First-principles data

formula; case; method; remark; energy relative to 0.5 perovskite SrTiO3 + 0.5 perovskite CaTiO3 [meV per formula unit]
perovskite cell of 8 SrTiO3 units with 4 of its strontium atoms replaced by calcium; quasi-random site occupation (one cell), zero-stress geometry; DFT-LDA; "not checked against measurements; the perovskite cell's tilts and polarity may come from its cation order"; 65.6